First-principles data

Formula; Symmetry; Case; Functional; Remark; Result
MoSi2; I4/mmm; sulfur trapped by the silicon vacancy, S next to 5 Mo and 9 Si, including the vacancy's formation, S taken from H2S with release of H2, removed Si referred to the pure element; PBEsol on rescaled r²SCAN geometries; "not checked against measurements; vacancy energies converge slowly with the cell's size in this crystal"; "heat of solution without zero-point correction 1.59 eV; dissolution energy with r2SCAN zero-point correction 1.51 eV"
Al2O3/GaN(0001) interface with a nearby nitrogen vacancy; -; 3.5 Å into the GaN from interface 2, the N face, (000-1), of GaN against Al2O3, total charge +2, reaction: H in the N vacancy → the vacancy + H on a nearby anion; HISS + transition-state theory with a kT/h prefactor; "one path at one site in one model; not checked against measurements"; "lg(kf/s⁻¹), ZPE-corrected, at 125 °C -21.7; lg(kf/s⁻¹), ZPE-corrected, at 400 °C -7.3; log10 of the ZPE-corrected reverse rate constant in s⁻¹ at 125 °C -4.2; log10 of the ZPE-corrected reverse rate constant in s⁻¹ at 400 °C 3.0"